First-principles data

We ran DFT-HSE06 on Sr2Ca2Bi2S(100) (I4/mmm) (5.2 Å slab) and found that its theoretical Eg^dir is 1.515 eV.